We ran hybrid DFT (HSE06) on a (110) slab of Co2Pt intermetallic (I4/mmm) (thickness t = 5.6 Å) and found that its vacuum work function is 4.70 eV. When a (010) slab of Ca3Mg2In3 intermetallic (Immm) (thickness t = 7.4 Å) is calculated with HSE12s, the vacuum work function is 3.27 eV. When a (11-20) slab of tantalum niobium tungsten carbide (Ta2NbWC2) (P3m1) (thickness t = 7.7 Å) is calculated with DFT (r2SCAN), the vacuum work function is 3.67 eV. When the (10-11) surface of Cu7Al6 (R-3m) (8.3 Å film) is calculated with SOGGA, the vacuum work function is 4.57 eV. When the (110) surface of Ni2CuSb (Fm-3m) (4.2 Å film) is calculated with DFT (r2SCAN), the vacuum work function is 4.56 eV. We ran DFT (PBEsol) on the (11-20) surface of ZrNb2MoN4 (P3m1) (7.5 Å film) and found that its vacuum work function is 3.91 eV. We ran DFT (r2SCAN) on a two-dimensional crystal of VSiTe (P4/nmm) (2 layers thick) and found that its vacuum work function is 4.55 eV. When a (0001) slab of BaAu3Bi3 intermetallic (P63/m) (thickness t = 4.8 Å) is calculated with WC, the vacuum work function is 2.34 eV.